Simulation summary

crystal, symmetry, system, method, remark, result
bare Mo(110), -, "bis(cyclopentadienyl)dihydridomolybdenum adsorbed on a full inhibitor layer of acetylacetone (enol) (bound by Hacac → C5H7O2* + ½ H2; 3.3 per nm²), less one molecule per cell,, 1.54 nm² cell", rev-vdW-DF2//r2SCAN+rVV10, not checked against measurements, molecular adsorption energy (negative if bound) -0.69 eV
beta-N₄Si₃, P6₃/m, "Se dopant on a N site (Se_N), N site with 3 Si ligands, mean bond length 1.73 Å, net spin moment 1 μB when the charge is +2 and 0 μB when it is +1, metastable geometry at charge +1", HSE06, such values missed their lab check, emission bandwidth at 0 K for electron capture by a center of charge +2 0.61 eV